Computed values

Sc in place of Zn at the 180° domain wall on (21-30) in wurtzite ZnO, an IDB* with a kink every 2½ cells, whose step moves those kinks, charge +1, one defect per 89 Å² of wall by r²SCAN+rVV10 -> shortest bond of Sc (at its best place at the wall) 1.97 Å, Bader charge of Sc (at its best place at the wall) 2.03 e, shortest bond of Sc (in its preferred domain) 1.98 Å, Bader charge of Sc (in its preferred domain) 2.02 e